Computed values

DFT (r2SCAN) run on Sc2Zr2SeS5 in Pm finished: bulk modulus = 49 GPa
r2SCAN+D3(BJ) run on Sb4S3SeTe2 in R3m finished: bulk modulus = 36 GPa
SevenNet-l3i5 (machine-learned potential) run on BaCaMn4Bi4 in Pm, monoclinic (remark: not the ground state; doubtful: it relaxed to a cell whose proportions differ from the given one's by over 8%) finished: bulk modulus = 26 GPa
PET-OMat-S (machine-learned potential) run on MnFe2PtNi2 in Pm, monoclinic finished: bulk modulus = 154 GPa
DFT (r2SCAN) run on Mg5CdSSe5 in P31m, trigonal finished: bulk modulus = 52 GPa
MACE-MPA-0 (machine-learned potential) run on MoGaO4 in I41/a finished: bulk modulus = 206 GPa
SevenNet-0 (machine-learned potential) run on Zn2ZrTiSn2O10 in Cm finished: bulk modulus = 141 GPa
PET-OMAD-S (machine-learned potential) run on TiRh8 in I4/mmm, tetragonal finished: bulk modulus = 259 GPa
EAM (force field) run on PtAg3 in C2/m finished: bulk modulus = 139 GPa
PET-OMat-S (machine-learned potential) run on Zr6Fe7 in R-3m, rhombohedral finished: bulk modulus = 111 GPa
DFT-PBEsol run on TaNb3Pt8 in Immm finished: bulk modulus = 267 GPa
MACE-MPA-0 (machine-learned potential) run on LiTlZnSe2 in C2/m, monoclinic finished: bulk modulus = 21 GPa
PBEsol+D3 run on CsLiCdTe2 in I-4m2, tetragonal finished: bulk modulus = 24 GPa
MACE-MPA-0 (machine-learned potential) run on Nb2Ni3Al in P63/mmc, hexagonal finished: bulk modulus = 175 GPa
DFT-PBEsol run on Ta4IrCo in P4/mcc, tetragonal finished: bulk modulus = 249 GPa
MACE-MPA-0 (machine-learned potential) run on Zr3CoRh2Cu3Si6 in F222 finished: bulk modulus = 163 GPa
DFT-PBEsol run on Cu2HgGeS3Se in Cm, monoclinic finished: bulk modulus = 76 GPa
MACE-MPA-0 (machine-learned potential) run on HgZn2STeSe in Cm, monoclinic finished: bulk modulus = 42 GPa
MACE-MPA-0 (machine-learned potential) run on WMoCrC3 in P3m1, trigonal finished: bulk modulus = 345 GPa
DFT-PBEsol run on TiMn2Pt3 in Cmmm (remark: not the ground state) finished: bulk modulus = 185 GPa
MACE-MPA-0 (machine-learned potential) run on Zr2Al in Cmcm, orthorhombic finished: bulk modulus = 106 GPa
MACE-MPA-0 (machine-learned potential) run on SrRuGa in P4/nmm, tetragonal finished: bulk modulus = 24 GPa
DFT-PBEsol run on Rh3Sn in Pm-3m, cubic finished: bulk modulus = 232 GPa
DFT-PBEsol run on LiCd2GaSe2S2 in Fmm2, orthorhombic finished: bulk modulus = 48 GPa